| Crystal | Symmetry | Case | Functional | Remark | Result |
|---|---|---|---|---|---|
| GaInO4Zn | P2/m, no. 10 | defect pair of an Al-on-Ga substitution and a Zn vacancy defect, Ga/Zn row ordering, -1 charge state, spin-1/2, near-C1 symmetry | DD-PBE0 on HSE06 geometries | this charge is never the stable one | N↑ − N↓ summed over all Al atoms 0.00 electrons; N↑ − N↓ summed over all Ga atoms -0.01 electrons; N↑ − N↓ summed over all In atoms 0.00 electrons; N↑ − N↓ summed over all O atoms 1.01 electrons; N↑ − N↓ summed over all Zn atoms 0.01 electrons |
| θ-Al2O3 | - | defect pair of an Al vacancy defect and an O vacancy defect, charge state +2, S = 3/2, at the Al site coordinated by 4 O (average distance 1.77 Å) and the O site coordinated by 3 Al (average distance 1.83 Å), approximately Cs symmetry | PBEsol on HSE06 geometries | the ground state is unsure | N↑ − N↓ summed over all Al atoms -0.03 electrons; N↑ − N↓ summed over all O atoms 3.03 electrons |
| AlN | - | defect pair of an Al vacancy defect and H in an interstitial position, charge state +1, total spin 3/2, point group approx. Cs | DFT-HSE06 | a state with opposed spins is lower; the ground state is unsure | N↑ − N↓ summed over all Al atoms 0.03 electrons; N↑ − N↓ summed over all H atoms 0.05 electrons; N↑ − N↓ summed over all N atoms 2.93 electrons |
| monoclinic HfO2 | P21/c | Al on Hf's site next to interstitial H, charge -1, spin 1/2, about C1 symmetry | DD-PBE0 on HSE06 geometries | this charge is never the stable one | N↑ − N↓ summed over all Al atoms 0.00 electrons; N↑ − N↓ summed over all H atoms 0.01 electrons; N↑ − N↓ summed over all Hf atoms 0.64 electrons; N↑ − N↓ summed over all O atoms 0.36 electrons |
| Si | - | defect pair of a substitutional Al dopant and a substitutional Al dopant, S = 1/2 center, net charge -1, point symmetry ~D3d | r2SCAN on HSE06 geometries | - | N↑ − N↓ summed over all Al atoms 0.54 electrons; N↑ − N↓ summed over all Si atoms 0.46 electrons |
| beta-N4Si3 | P63/m, no. 176 | defect pair of an Al-on-Si substitution and O in an interstitial position, charge state 0, total spin 1/2, approximate point group C1 | PBEsol on HSE06 geometries | - | N↑ − N↓ summed over all Al atoms 0.00 electrons; N↑ − N↓ summed over all N atoms 0.60 electrons; N↑ − N↓ summed over all O atoms 0.37 electrons; N↑ − N↓ summed over all Si atoms 0.03 electrons |
| low quartz (O2Si) | - | defect pair of an Al-on-Si substitution and a F-on-O substitution, charge state -1, total spin 1/2, approximate point group C1 | DD-PBE0 on HSE06 geometries | this charge is never the stable one | N↑ − N↓ summed over all Al atoms 0.04 electrons; N↑ − N↓ summed over all F atoms 0.14 electrons; N↑ − N↓ summed over all O atoms 0.25 electrons; N↑ − N↓ summed over all Si atoms 0.57 electrons |
| rutile SnO2 | P42/mnm | Al on Sn's site, charge +1, spin 1, about C1 symmetry | DD-PBE0 on HSE06 geometries | - | N↑ − N↓ summed over all Al atoms -0.01 electrons; N↑ − N↓ summed over all O atoms 2.04 electrons; N↑ − N↓ summed over all Sn atoms -0.03 electrons |
| C | Fd-3m | Al on C's site, charge +1, spin 1, about C3v symmetry | PBEsol on HSE06 geometries | probably depends on the cell's size | N↑ − N↓ summed over all Al atoms 0.09 electrons; N↑ − N↓ summed over all C atoms 1.91 electrons |
| anatase (O2Ti) | - | Al-on-Ti substitution, charge state 0, total spin 1/2, point group approx. Cs | PBEsol on HSE06 geometries | a lower, rearranged state exists | N↑ − N↓ summed over all Al atoms -0.01 electrons; N↑ − N↓ summed over all O atoms 1.05 electrons; N↑ − N↓ summed over all Ti atoms -0.05 electrons |
| bixbyite In2O3 | - | Al-on-In substitution, net charge +1, electron spin 1/2, host In site with 6 bonds to O averaging 2.19 Å, symmetry close to C2 | DFT-HSE06 | - | N↑ − N↓ summed over all Al atoms -0.01 electrons; N↑ − N↓ summed over all In atoms -0.02 electrons; N↑ − N↓ summed over all O atoms 1.03 electrons |
| ordered Hf0.5Zr0.5O2 | Pc, no. 7 | Al-on-Hf substitution, polar o-phase, (001) planes stacked Hf/Zr/Hf/Zr, q = 0, spin state S = 1/2, local symmetry ~C1 | r2SCAN on HSE06 geometries | a lower, rearranged state exists | N↑ − N↓ summed over all Al atoms -0.01 electrons; N↑ − N↓ summed over all Hf atoms -0.01 electrons; N↑ − N↓ summed over all O atoms 1.03 electrons; N↑ − N↓ summed over all Zr atoms -0.01 electrons |